With r²SCAN, we obtain for SnIrRhLaP (P4/nmm, No. 129) a P 3p partial density of states at the Fermi level per eV per P atom of 0.21.

Calculations on BiLi₅O₅ (C2/m, No. 12) with r²SCAN yield a hole eff. mass (2° from c) of 0.61 m0, an effective hole mass along a direction tilted 2° from the normal to the b–c plane of 2.5 m0 and a b-axis hole effective mass of 5.0 m0.

Calculations on Ga₂PdY₂ (C2/m, No. 12) with r²SCAN yield a color coordinate L* of 76, a redness (a*) of 1, a CIELAB yellow-blue coordinate b* of 12 and a chroma (C*_ab) of 12.

Calculations on NiRb₂IO₆ (C2/m, No. 12) with r²SCAN yield a hull distance of 69 meV per atom, a cohesive energy of the solid of 3.49 eV per atom, a ρ of 4.51 g/cm³ and a formation energy per atom including spin-orbit coupling of -1.038 eV per atom.

Calculations on RhMg₂Si₂ (C2/m, No. 12) with r²SCAN yield a volume of 17 Å³ per atom.

Calculations on HfAgCsTe₂Se (P2₁/m, No. 11) with r2SCAN+rVV10 yield a volume of 31 Å³ per atom.

Calculations on GaNiLiF₆ (P4₂nm, No. 102) with r2SCAN+U yield a net magnetization of 0.0 μB/atom.

With r²SCAN, we obtain for Ag2Cr2O7 (C2/m) a valence-band separation E_v1 − E_v2 of 0.38 eV.

With r²SCAN, we obtain for SrScCu10 (Pmmm) an enthalpy of formation of -0.1 eV per atom.

With r2SCAN+U+rVV10, we obtain for Co₂TlNaCl₈ (P1̄, No. 2) an effective mass of holes in a direction inclined at 10° to [101] of 3.1 m0, an effective mass of holes in a direction inclined at 3° to [111̄] of 4.2 m0 and an effective mass of holes in a direction inclined at 16° to [11̄0] of 15 m0.

Calculations on TiLa₂P₂N₆ (R3̄m, No. 166) with r²SCAN yield a mean Bader charge on lanthanum atoms of 2.01 e, a mean Bader charge on titanium atoms of 2.23 e, a mean Bader charge on phosphorus atoms of 2.78 e and a mean Bader charge on nitrogen atoms of -1.97 e.

With r2SCAN+rVV10 shifted to the HSE06 gap, we obtain for C₂₁H₁₅NS (P1̄, No. 2) a n (λ = 589 nm, E at 27° to c) of 1.69, an index of refraction at 33° to the a-axis for a wavelength of 589 nm of 2.18 and a real part of the refractive index at 589 nm with the electric field 47° off the b axis of 2.35.

Calculations on Y3Au3Al8 (C2/m) with r²SCAN yield a plasma frequency ω_p of 3.29 eV, a Fermi velocity v_F (rms) of 4.10 ×10⁵ m/s, a λ × ρ_0 of 20.3 ×10⁻¹⁶ Ω m², a min. plasma freq. of 2.82 eV, a maximum Drude plasma frequency of 3.56 eV and an electrical resistivity times electron mean free path (ρ·λ) for transport along the best axis of 17.7 ×10⁻¹⁶ Ω m².

Calculations on BaCaMg2Ag4 (R-3m) with r²SCAN yield an average Bader volume of Ba of 31.8 Å³, an average Bader volume of Ca of 15.7 Å³, an average Bader volume of Mg of 9.8 Å³ and an average Bader volume of Ag of 35.1 Å³.

With r²SCAN, we obtain for La4RuIr (Cmmm) an imaginary dielectric function ε_2 (interband only) at 3 eV of 13 and an imaginary dielectric function ε_2 (interband only) at 5 eV of 6.7.

With r2SCAN+U, we obtain for Np₂BaF₁₁ (Ima2, No. 46) a n(F 2p) per atom summed over filled states of 5.5 and a mean energy of the filled fluorine 2p states measured from the valence band edge of -3.93 eV.

With r²SCAN, we obtain for TiRh₂Ge (I4/mmm, No. 139) an imaginary dielectric function ε_2 (interband only) at 0.5 eV of 38, an imaginary dielectric function ε_2 (interband only) at 0.75 eV of 26, an imaginary dielectric function ε_2 (interband only) at 1 eV of 18, an imaginary dielectric function ε_2 (interband only) at 1.25 eV of 23, an imaginary dielectric function ε_2 (interband only) at 1.5 eV of 22 and an imaginary dielectric function ε_2 (interband only) at 2 eV of 25.

With r²SCAN, we obtain for Eu2Ta2O7 (Cmcm) an average Bader volume of Eu of 17.9 Å³, an average Bader volume of Ta of 9.2 Å³ and an average Bader volume of O of 14.0 Å³.

With r²SCAN, we obtain for AlNaFr₂H₆ (Fm3̄m, No. 225) a n(Al 3p) per atom summed over filled states of 2.1, a mean energy of the filled aluminum 3p states measured from the valence band edge of -2.14 eV, a n(H 1s) per atom summed over filled states of 1.4 and a mean energy of the filled hydrogen 1s states measured from the valence band edge of -1.45 eV.

Calculations on zirconium phosphate sulfate (Zr₂(PO₄)₂(SO₄)) (Pc, No. 7) with r²SCAN yield an effective hole mass along a direction tilted 10° from the normal to the b–c plane of 9.7 m0, a b-axis hole effective mass of 30 m0 and a hole eff. mass (10° from c) of 33 m0.

With r²SCAN, we obtain for Nb2V3Ru (R-3m) a density of states at the Fermi level of 0.72 per eV per atom.

Calculations on CsBaAs (Pnma) with r2SCAN+rVV10 yield a hull distance of 0.0 meV per atom, a cohesive energy of the solid of 3.04 eV per atom and a ρ of 4.74 g/cm³.

With r2SCAN+rVV10, we obtain for Rb2NiSb2 (Cmcm) an electron DOS effective mass of 1.3 m0, an effective density of states in the conduction band at 300 K of 3.5e+19 cm⁻³, a splitting between the lowest and second-lowest conduction bands of 0.17 eV, a m_h* of 6.4 m0, an effective hole mass for density of states calculations of 12 m0 and a N_v at 300 K of 1.1e+21 cm⁻³.

With r²SCAN, we obtain for Ti4SnC2 (R-3m) an unscreened free-carrier plasma energy ħω_p of 3.51 eV, a lowest of the three principal unscreened plasma energies of 1.73 eV, a lowest bulk plasmon energy of 16.16 eV, a solar absorptivity of the opaque material of 47 %, a luminous transmittance of a 10 nm thick film of 33 % and a spectral width of the hyperbolic regime of 0.00 eV.